Calculated properties

According to rev-vdW-DF2//r²SCAN+rVV10, the reaction MoCl5 → MoCl4* + Cl* at a full inhibitor layer of aniline (bound by aniline → C6H6N* + ½ H2; 4.0 per nm²) on 0.25 ML O(hcp)/Ru(0001) in the (2×2) phase (surface cell area 1.76 nm²) (remark: not checked against measurements; the top may be a constrained point on the way into the layer) has an apparent activation energy relative to the separated reactants of -0.55 eV and an ETS(inhibited) − ETS(uninhibited), each at its best site of 2.94 eV.